The (100) surface plane of BaAgCuSiTe4 in I-4 was studied in DFT-r2SCAN, where its ionisation energy equals 4.74 eV.

Within r²SCAN+rVV10, the (114) surface plane of LiMgIn3As4 in P-4m2 is found to have an ionisation energy of 4.99 eV.

The (010) surface plane of Sb3AsO6 in P-1 was studied in r²SCAN+rVV10, where its ionisation energy equals 5.60 eV.

The (0001) surface plane of TiSnO3 in P6_322 was studied in DFT-r2SCAN, where its ionisation energy equals 5.09 eV.